First-principles data

At the r2SCAN level, ordered Mg₀.₂Hg₀.₈Se₀.₄Te₀.₆ (R3m, rhombohedral) shows a ρ of 6.938 g/cm3, a ⟨d_NN⟩ of 2.744 angstrom, a lattice parameter a of 4.530 angstrom, a unit-cell parameter c of 55.24 angstrom and a ⟨d_NN⟩ (Hg site, 4-fold coordination) of 2.770 angstrom.

At the vdW-DF2 level, BIr₆Y₂ (Fm3̄m, cubic) shows a D(E) averaged from about 0.2 eV below to about 0.2 eV above E_F of 0.527 states/eV per atom.

At the WC level, BrCsF₂ (Pnnm, orthorhombic) (at 4 GPa) shows a calculated energy gap of 3.36 eV.

According to MACE-MPA-0 (machine-learned potential), AlHf₂Rh₆Sc₃ (Immm, orthorhombic) ((010) plane strained biaxially by -1.2%) (remark: without LO-TO splitting) has a highest-frequency Γ mode without LO–TO splitting of 271 1/cm.